* free-standing (111) slab of monoclinic (P21/c) ZrO2 with 6 cation layers, bare, doped with 2 N for O and 1 O vacancy per 49 Å² cell, dopants in the outermost cation layer: PBEsol on r2SCAN+rVV10 geometries (remark: the same calculation in r2SCAN+rVV10 missed its lab check) segregation energy E_seg relative to the slab center (negative = favorable) -0.506 eV per N